Computed values

- cubic K3CrH6 (#225): HSE06 calculated band gap 4.7 eV